| Compound | Symmetry | Case | Method | Remark | Result |
|---|---|---|---|---|---|
| the reaction H2O* → OH* + H* on Al/Ni-terminated NiAl(110) | - | - | harmonic transition-state theory on optB88-vdW//rev-vdW-DF2 | the same calculation in rev-vdW-DF2 missed its lab check on barriers | log10 of the rate constant of the forward reaction in s⁻¹ at 200 °C 8.1; log10 of the rate constant of the forward reaction in s⁻¹ at 300 °C 8.8; log10 of the rate constant of the forward reaction in s⁻¹ at 400 °C 9.3; log₁₀(k_−1/s⁻¹), reverse step, per site with θ = 1 for each reacting adsorbate, T = 300 °C 3.9; common logarithm of the reaction probability per molecule striking the surface from the gas at 300 °C -1.9 |
| bare Al(111) following oxygen adsorption, 14.5 × 10¹⁴ cm⁻² O added | - | 0.83 nm² cell | r2SCAN+rVV10 | - | average net charge from Bader analysis per added O atom in the fcc hollow position, coordinated by 3 Al -1.78 e; mean bonded O–Al interatomic distance for added oxygen occupying an fcc hollow and attached to 3 Al 1.780 Å |
| bond-breaking step that turns adsorbed CH$_{3}$CH into adsorbed CH$_{2}$CH plus hydrogen adatom on Al/Co-terminated CoAl(110) | - | - | optB88-vdW//rev-vdW-DF2 | not checked against measurements | ΔE$_{r}$ (each adsorbed species calculated separately) -0.45 eV |
| aqueous cleavage of the Ge-Si bond of Ge(OSiH3)(SiH3)2-SiH3 (a cluster model of SiGe under its native oxide) by water | - | 3 further explicit waters, in pure water, direct path with no adduct | PBE0-D3(BJ)/SMD//B3LYP-D4 | this method missed its lab check; ωB97M-V's barriers for Ge and SiGe are far above those from measured etch rates | free energy of activation ΔG$_{act}$ (25 °C, max. rise from reactants or any prior minimum) 160.6 kJ mol⁻¹; log10 of the reaction rate per bond in 1/s from the Eyring equation for pure water at 25 °C -15.3 |
| bare Si(100) slab with p(2×2) dimer buckling | - | surface Si atom (bonded to 3 Si, and to N of the adsorbate; 0.5 Å below the adsorbate-free surface's top heavy atom) beside intact adsorbed MeNH2, coverage 0.85 per nm² | r2SCAN on r2SCAN+rVV10 geometries | - | Bader atomic charge q(Si) in the electronic ground state 0.29 e; Bader charge of Si with the core hole (hole charge included) -0.57 e |
| wurtzite-structure AlN containing 16.7 at.% magnesium and 16.7 at.% titanium relative to total cations | - | stress-free, one quasi-random Al32Mg8Ti8N48 cell, lowest unconstrained path found for polarization reversal in 48 formula units | r2SCAN+rVV10 | - | average volume per cation in the transition-state structure 22.35 Å^3; c/a ratio at the transition state 1.581; theoretical band-gap energy (at the transition state) 1.9 eV |
| the gas-phase dissociative ionization e⁻ + InHI2 → InI2⁺ + H + 2 e⁻ | - | - | PBE0-D3(BJ)//ωB97X-D3(BJ) | not checked against measurements | thermodynamic threshold energy at 0 K 9.95 eV |
| zinc-blende InAs | F-43m | substitutional selenium impurity at the arsenic site, charge +1 | r2SCAN meta-GGA | - | nearest-neighbor Se–In distance (4 In atoms) 2.77 Å |
| gaseous P2⁺ | - | doublet, cation of: diphosphorus | ωB97X-D3(BJ) | - | ZPE correction 0.048 eV; harmonic wavenumber (ω$_{e}$) 775 1/cm |
| amorphous SiO2 with 4.1 OH per nm² | - | band of the antisymmetric Si-O stretch of O bonded to two Si (one mode per cell) at the reacting site after the step O-H* + SiHCl3 → O-SiHCl2* + HCl, 1.5 nm² cell | r2SCAN+rVV10 | not checked against measurements; one small patch, and a learned potential made the glass; the product may have lower forms | surface-normal component of the infrared intensity per cell 210 km/mol |
| the (-112) twin boundary in β-Ga2O3 | - | - | DFT (PBEsol) | not checked against measurements | GB energy 0.606 J/m² |
| amorphous In-Ga-Zn oxide (In:Ga:Zn = 2:1:2) | - | Zn atom (bonded to 4 O at 1.93 to 1.97 Å), defect-free, quenched sample 3 | LAK on r2SCAN geometries | such values missed their lab check; a learned potential made the glass | ⁶⁷Zn quadrupolar coupling constant C_Q 16.9 MHz |
| 3C-SiC | F-43m | Fe on C's site, neutral, Fe relaxed off the site, like an interstitial beside a vacancy | DFT (PBEsol) | from a small supercell, whose images affect the defect strongly | length of each of the 3 shortest Fe–Si contacts, counting neighbors of Fe and of its unrelaxed position 2.10 Å; length of each of the 3 shortest Fe–C contacts, counting neighbors of Fe and of its unrelaxed position 2.16 Å; Fe–Si distance (4th nearest Si among the neighbors of Fe and of its original site) 3.10 Å |
| one added water molecule (whole or as two hydroxyls) in amorphous In-Ga-Zn oxide (In:Ga:Zn = 10:1:1) | - | at a site beside a void where it rests at charge 0 as two hydroxyls, with O bonded to In at 2.24 Å, In at 2.24 Å, In at 2.25 Å, and O bonded to Zn at 1.95 Å, In at 2.15 Å, Fermi level at the conduction band minimum, against water vapour | HSE06 (relaxed in HSE06) | a learned potential made the glass; not checked against measurements, and a related check on crystals missed; without dispersion; one site in one model | defect formation energy, q = 0 -1.44 eV |
| Ir | Fm-3m | copper impurity atoms dissolved | optB86b-vdW on r2SCAN geometries | the same calculation in r2SCAN missed its lab check on differences between solutes | equilibrium E$_{a}$ for diffusion via vacancies, from the ground-state site 4.04 eV |
| unsupported (011) nanosheet comprising 8 cationic layers of m-ZrO$_{2}$ (P21/c) | - | at +3% biaxial strain, bare | HSE06 on r2SCAN+rVV10 geometries | not checked against measurements; the k-mesh can miss a band edge | ionisation energy (mean of both faces) 6.95 eV; average electron affinity (EA) of the top and bottom surfaces 1.81 eV; theoretical band-gap energy (counting any surface states) 5.1 eV |
| Ta$_{2}$AlC | P6$_{3}$/mmc | substitutional copper impurity at the carbon site | r2SCAN meta-GGA | - | magnetic moment on the Cu atom 0.0 μB; relaxation volume ΔV$_{rel}$ 12.2 Å^3; minimum Cu-Ta distance 2.34 Å |
| adlayer of atomic N on Al-terminated D023-ZrAl3(110) | - | 1.47 nm² cell | r2SCAN+rVV10//rev-vdW-DF2 | not checked against measurements; the surface itself rearranges; may be far too high, as forms that rebuild the surface were set aside | E$_{f}$ per adsorbate at 8.2 nm⁻² (average, referenced to N$_{2}$(g)) -1.40 eV; E$_{f}$ per adsorbate at 10.2 nm⁻² (average, referenced to N$_{2}$(g)) -1.39 eV |
| amorphous Si$_{3}$N$_{4}$ surface with 4.3 NH$_{2}$ nm⁻² and 4.3 NH nm⁻² | - | reaction Mo(PhEt)2 → Mo(PhEt)* + PhEt (Mo(PhEt)2 = bis(ethylbenzene)molybdenum) at a full inhibitor layer of acetylacetone (enol) (bound by Hacac + NH2* → C5H7O2* + NH3; 3.4 per nm²), less one molecule per cell,, 1.16 nm² cell | optB88-vdW//r2SCAN+rVV10 | not checked against measurements; crowded by its periodic images; from a constrained structure, not a true saddle; its edge-sharing tetrahedra may be unusually reactive; one patch of a glass that a learned potential made; the slab has a lower form; the true top may be higher | activation barrier from the adsorbed state 3.36 eV |
| monoclinic HfO$_{2}$ | - | titanium diffusing interstitially, path: the lowest for long-range travel along one line, charge +4 | r2SCAN meta-GGA | a rival form or path lies close; not checked against measurements | migration volume (positive if pressure raises the barrier) 9.3 Å^3; slope of migration energy vs. tensile biaxial strain in the (001) plane -7 meV/%; strain sensitivity of the diffusion (migration) barrier, ∂E$_{m}$/∂ε, uniaxial stress along [100], tension positive -84 meV/% |
| the gas-phase dissociative ionization e⁻ + B(OiPr) → B⁺ + OiPr + 2 e⁻ | - | - | ωB97M-V//ωB97X-D3(BJ) | not checked against measurements | thermodynamic threshold energy at 0 K 14.65 eV |
| H-covered GaN(0001), with one Al atom in the nearest like top site that isn't bonded to the site | - | reaction H* + H* → H2(g) (recombinative desorption) at two neighbouring top atoms (Ga-H and Ga-H), H on three top atoms in four, 1.05 nm² cell | transition-state theory on r2SCAN+rVV10 | this method missed its lab check on barriers | base-10 logarithm of the barrier-crossing rate constant in s⁻¹ at 700 °C 1.4; base-10 logarithm of the barrier-crossing rate constant in s⁻¹ at 900 °C 3.7; base-10 logarithm of the barrier-crossing rate constant in s⁻¹ at 1100 °C 5.3 |
| gas-phase dissociative ionization e⁻ + BCl2(NMe2) → BCl2⁺ + NMe2 + 2 e⁻ | - | - | B2GP-PLYP-D3(BJ)//ωB97X-D3(BJ) | not checked against measurements | thermodynamic threshold energy at 0 K 12.65 eV |
| interstitial fluorine in amorphous indium gallium zinc oxide (In:Ga:Zn = 3:1:2) | - | at a site where it rests at charge -1 as a fluoride ion, with F bonded to Zn at 1.94 Å, In at 2.18 Å, Fermi level at the conduction band minimum, against ½F2 | r2SCAN meta-GGA | a learned potential made the glass; not checked against measurements; one site in one model | defect formation energy, q = -1 -2.87 eV |
| interstitial Cu atom in low-density a-SiO$_{2}$ | - | charge +1, mean over cells | r2SCAN+rVV10 on r2SCAN geometries | not checked against measurements; the glass is a bond-switching model | E$_{m}$ (10 Å, from lowest-energy site) 0.83 eV |
| two-atom system of uncharged Si and Ir in free space | - | lowest electronic state found, head-on collision, by centre-of-mass energy | scalar-relativistic PBE0 | not checked against measurements; lacks spin-orbit coupling, which matters here | r$_{min}$(E = 1 eV) 1.616 Å; r$_{min}$(E = 3 eV) 1.564 Å; r$_{min}$(E = 10 eV) 1.444 Å; r$_{min}$(E = 30 eV) 1.268 Å; r$_{min}$(E = 100 eV) 1.032 Å; r$_{min}$(E = 300 eV) 0.803 Å |
| Lu2Ni2In | Cmmm | r2SCAN structure, axes c < a < b | HSE06 hybrid DFT | - | (ρ₀λ)_a, constant mean free path 9.74 ×10⁻¹⁶ Ω m²; ρ₀λ product along b (constant mean free path approximation) 27.8 ×10⁻¹⁶ Ω m²; product of bulk resistivity and electron mean free path for current along c, with constant mean free path 11.3 ×10⁻¹⁶ Ω m²; resistivity times electron mean free path (same λ for all states, from the directional mean of the conductivity) 13.2 ×10⁻¹⁶ Ω m² |
| clean Cu(111) surface | - | F atom (bonded to I, and to Cu of the surface; F-I 2.13 Å, F-surface Cu 2.12 Å; one of 2 alike) of intact adsorbed IF5, coverage 1.14 per nm² | r2SCAN on r2SCAN+rVV10 geometries | partly dissociated, with a bond stretched by over 18% | Bader atomic charge q(F) in the electronic ground state -0.68 e; Bader charge of F with the core hole (hole charge included) -0.05 e; Bader electrons gained by the adsorbate upon core-hole creation (overestimates the charge transfer) 0.55 |
| two-atom system of uncharged Ti and Kr in free space | - | lowest electronic state found, relative to the separate atoms | scalar-relativistic ωB97M-V | not checked against measurements | energy relative to the separated atoms at R = 2 Å 3.218 eV; energy relative to the separated atoms at R = 2.2 Å 1.635 eV; energy relative to the separated atoms at R = 2.4 Å 0.917 eV; energy relative to the separated atoms at R = 2.6 Å 0.577 eV; energy relative to the separated atoms at R = 2.8 Å 0.388 eV; energy relative to the separated atoms at R = 3 Å 0.259 eV |
| gas-phase dissociative electron attachment e⁻ + HfCl(OMe)3 → HfCl(OMe)2⁻ + OCH3 | - | - | PBE0-D3(BJ)//ωB97X-D3(BJ) | not checked against measurements | thermodynamic threshold energy at 0 K 4.42 eV |
| In-Ga-Zn oxide (amorphous, 5:1:3 metal atomic ratio) | - | In atom (with a share of the trapped electrons; neighbours O at 2.10, 2.37 and 2.41 Å; nearest metal In at 3.01 Å; 1.69 Å from the defect) at an O vacancy (charge 0; the missing O was bonded to 3 In and 1 Zn; nearest metals In at 1.7 Å, In at 1.9 Å, Zn at 2.2 Å, In at 2.7 Å and In at 3.5 Å) | HSE06 ΔSCF on r2SCAN geometries | not checked against measurements; a learned potential made the glass | In 3d core-level shift (CLS) from the mean In binding energy in the pristine film -0.06 eV |
| clean W(110) surface | - | reaction AlMe3 → C3H8Al* + H* (by C-H scission; AlMe3 = trimethylaluminium) at a full inhibitor layer of bis(dimethylamino)dimethylsilane (bound by SiMe2(NMe2)2 → SiC4H12N* + C2H6N*; 1.3 per nm²), 1.48 nm² cell | rev-vdW-DF2//r2SCAN+rVV10 | not checked against measurements | energy of the adsorbed products relative to the separated reactants -1.05 eV |